Computed values

C [Fd-3m], -2% biaxial strain in the (001) plane / GGA-PBEsol / orientationally averaged effective hole mass (harmonic average) 0.330 m₀ / average of the two in-plane principal stresses (tension taken as positive) -25.26 GPa [observed: unstrained C (diamond, Fd-3m): hole mass = 0.75 m_e (300 K, density-of-states)]
B2NP [P-4m2, tetragonal], -1.5% biaxial strain in (001), no Poisson relaxation / MS2 / orientationally averaged effective hole mass (harmonic average) 0.341 m₀
zinc-blende SiC, +3% biaxial strain in (110), no Poisson relaxation / SCAN / orientationally averaged effective hole mass (harmonic average) 0.471 m₀ / strain-induced change in total energy 32.08 meV/atom / average of the two in-plane principal stresses (tension taken as positive) 16.12 GPa [observed: unstrained SiC (3C, F-43m): hole mass = 0.45 m_e]
rock-salt CaO [Fm-3m, cubic], +1.6% strain along [111], no Poisson relaxation / GGA-PBEsol / orientationally averaged effective hole mass (harmonic average) 0.826 m₀ / strain-induced change in total energy 2.097 meV/atom / σ_uniaxial (tensile > 0) 3.449 GPa
Al2AsSb [P-4m2, tetragonal], 1 GPa / r²SCAN / orientationally averaged effective hole mass (harmonic average) 0.229 m₀
InScN2 [P3m1, trigonal] / GGA-PBEsol (remark: doubtful) / orientationally averaged effective hole mass (harmonic average) 0.579 m₀